According to r2SCAN, α-ThSi2-type lanthanum digermanide (+0.5% axial strain in the [001] direction) has a lowest Γ-point phonon frequency excluding acoustic modes (imaginary reported as negative) of 59.30 1/cm.
According to r2SCAN, MgCd₃S₂Se₂ in R3m, No. 160 has an atomic volume of 21.0 Å³ per atom.
According to MACE-MPA-0 (machine-learned potential), K₂AgIrCl₆ in P-3m1, No. 164 (+1% strain along the [1-100] axis, no transverse cell relaxation) has a lowest Γ-point phonon frequency excluding acoustic modes (imaginary reported as negative) of -33.00 1/cm.
According to HSE06, AgCuAl₂Se₄ in I-4, No. 82 has a crystal density of 4.815 g/cc, a ⟨dNN⟩ of 2.439 Å, a lattice parameter a of 5.809 Å, a lattice constant c of 11.06 Å and a mean Ag-site bond distance (CN = 4) of 2.637 Å.
According to HSE06, Ag2In2Se3S in Pm (+1% uniaxial strain along [010]) has a strain energy Es of 0.346 meV/atom and a uniaxial stress (tension positive) of 0.416 GPa.
According to GFN1-xTB (tight binding), C in Fd-3m (+3.38% shear strain between [001] and [110]) has a strain energy Es of 11.78 meV/atom and a σ_shear of 20.05 GPa.
According to HSE06, SrInN in P4/nmm has an incompressibility of 64 GPa.
According to r2SCAN+rVV10, HfMoS₃Te in P3m1, No. 156 (at the lattice parameters of TiMoS₃Te) has an electronic density of states near the Fermi level (within about 0.2 eV) of 0.280 states/eV per atom.
According to LDA, BeCd₂HgTe₄ in I-42m, No. 121 has a ΔEf of -0.29 eV atom⁻¹.
According to PBEsol, K₃La₂YTe₆ in C2/m, No. 12 has a crystal density of 4.729 g/cc, a ⟨dNN⟩ of 3.203 Å, a lattice parameter a of 7.914 Å, a b-axis lattice constant of 13.71 Å, a lattice constant c of 8.510 Å and a β angle of the conventional unit cell of 108.1 degrees.
At the v2-sregTM level, Mn₂FeAl₃ in P4/mmm, No. 123 shows a net magnetization of 0.71 μB per atom.
At the OFR2 level, CaZnC2N4 in R-3m (1 + 1 superlattice) shows a CBM effective mass of 0.70 m0.